Simulation summary

Calculations on Au2As2SeS [Pc] with r2SCAN+D3(BJ) (remark: doubtful: the cell and its end members may not have kept one structure) yield a ΔE_mix vs. Pca21 AuAsS and Pca21 AuAsSe of 0.678 meV/atom.